## CsCl-type RuSi, -1.5% equibiaxial strain in (110)
PET-MAD-S 1.6 (machine-learned potential) results
lowest zone-center optical phonon frequency (negative if imaginary): 232.6 1/cm